First-principles data

SevenNet-0 (machine-learned potential) run on Sn₂ZrBa₃O₉ in No. 65 finished: formation energy = -2.59 eV atom⁻¹
GGA-PBE run on AuInSSe in I212121 finished: formation energy = -0.29 eV atom⁻¹